{"compound": "amorphous gallium zinc oxide with an atomic Ga:Zn ratio of 2:1", "system": "Ga atom (bonded to 4 O at 1.82 to 1.93 Å), pristine structure from quench run 4", "method": "HSE06 on r²SCAN geometries", "remark": "such values missed their lab check; a learned potential made the glass", "C_Q (e²qQ/h) of ⁷¹Ga [MHz]": -24.1}
{"compound": "non-crystalline Ga₂O₃", "system": "Ga atom (bonded to 4 O at 1.82 to 1.90 Å), pristine structure from quench run 7", "method": "HSE06 on r²SCAN geometries", "remark": "such values missed their lab check; a learned potential made the glass", "C_Q (e²qQ/h) of ⁷¹Ga [MHz]": 20.6}
{"compound": "amorphous gallium zinc oxide with an atomic Ga:Zn ratio of 5:1", "system": "Ga atom (bonded to 5 O at 1.83 to 2.19 Å), pristine structure from quench run 4", "method": "r2SCAN meta-GGA", "remark": "such values missed their lab check; a learned potential made the glass", "C_Q (e²qQ/h) of ⁷¹Ga [MHz]": 19.8, "quadrupolar asymmetry": 0.55}